Calculated properties

When Ba1 H6 Si1 (space group R3̄m) is calculated with r²SCAN+rVV10, the mean atomic volume is 10.9 A^3/atom.